First-principles data

1. HfMnGe (P-62m), +0.75% uniaxial strain along [0001]: WC (remark: doubtful: the result may owe much to the strain of another method's geometry) net magnetic moment 0.54 μB per atom
2. FeNiPdPt (P2/m), under uniaxial strain of +3% in the [100] direction: LDA net magnetic moment 1.06 μB per atom
3. Cl7K3Mn2 (I4/mmm): HSE06 net magnetic moment 0.83 μB per atom
4. Cu3Mn (Cmmm), under uniaxial strain of -0.75% in the [010] direction: PBEsol (remark: not the ground state) net magnetic moment 0.88 μB per atom
5. Fe6Se5Te (R3), under 2 GPa: PBE net magnetic moment 0.00 μB per atom
6. Co3Fe2Pt3 (Fmmm): r²SCAN net magnetic moment 1.66 μB per atom
7. FeO6Sn2Ta (Fm-3m): PBE (remark: not the ground state) net magnetic moment 0.48 μB per atom
8. CrNbO4 (Imm2): PBEsol net magnetic moment 0.50 μB per atom
9. Er (Fm-3m), under uniaxial strain of +1.6% in the [001] direction, other dimensions fixed: r2SCAN+D4 net magnetic moment 2.97 μB per atom [experiment: unstrained Er (phase not stated): saturation moment per atom 9.1 μB (at ~0 K, easy axis 30° to c)]
10. Co2InAsO6 (R3): r²SCAN net magnetic moment 0.00 μB per atom
11. Se2V (P-3m1): PBE+D3(BJ) net magnetic moment 0.00 μB per atom
12. NbO4V (Cmmm), (001) plane strained biaxially by +1.6%: PBE net magnetic moment 0.30 μB per atom
13. D03 Fe3Ga, in the Fe3Si lattice: PBEsol net magnetic moment 1.43 μB per atom
14. CuGaO2 (P3m1): RPBE net magnetic moment 0.04 μB per atom
15. O8TiV3 (P2/m), (001) plane strained biaxially by +1%: LDA net magnetic moment 0.25 μB per atom
16. CdFeO6Si2 (C2/c): r²SCAN net magnetic moment 0.40 μB per atom